[r2SCAN+rVV10] unsupported (011) nanosheet comprising 8 cationic layers of orthorhombic Pca21-Hf₀.₅Zr₀.₅O₂, 1 HCl adsorbed for every 37 Å² of each face, alternately stacked Hf and Zr planes, polar direction parallel to c (remark: not checked against measurements; it may have no barrier to the lower form; only metastable): effective coordination number (ECoN) of cation layer 7 from the positive polar face = 6.3, effective coordination number (ECoN) of cation layer 8 from the positive polar face = 5.8
[r2SCAN+rVV10] unsupported (001) nanosheet comprising 8 cationic layers of orthorhombic Pca21-HfO₂, P ∥ c, OH⁻(ads) on the P+ face and H⁺(ads) on the P− face, 1 of each per 26 Å² cell (remark: not checked against measurements): effective coordination number (ECoN) of cation layer 7 from the positive polar face = 6.7, effective coordination number (ECoN) of cation layer 8 from the positive polar face = 5.8